First-principles data

When the gas-phase reaction [BCl2(NH2)]2 → 2 BCl2(NH2) is calculated with ωB97M-V//PBE0-D3(BJ) (remark: not checked against measurements), the dissociation enthalpy at 298 K is 66.5 kJ/mol, the ΔG$_{rxn}$ at 298 K and 1 bar is 6 kJ/mol, the ΔG$_{rxn}$ at 500 K and 1 bar is -37 kJ/mol and the ΔG$_{rxn}$ at 700 K and 1 bar is -79 kJ/mol.
When the gas-phase reaction [ZnHCl]2 → 2 ZnHCl is calculated with CCSD(T)//PBE0-D3(BJ) (remark: not checked against measurements), the dissociation enthalpy at 298 K is 81.2 kJ/mol.
We ran ωB97M-V//PBE0-D3(BJ) on the gas-phase reaction [BMe2F]2 → 2 BMe2F (remark: not checked against measurements; the dimer is a loose pair) and found that its dissociation enthalpy at 298 K is 11.9 kJ/mol, its ΔG$_{rxn}$ at 298 K and 1 bar is -26 kJ/mol, its ΔG$_{rxn}$ at 500 K and 1 bar is -56 kJ/mol and its ΔG$_{rxn}$ at 700 K and 1 bar is -86 kJ/mol.
We ran ωB97M(2)//PBE0-D3(BJ) on the gas-phase reaction [PbF2]2 → 2 PbF2 (remark: not checked against measurements) and found that its dissociation enthalpy at 298 K is 173.2 kJ/mol.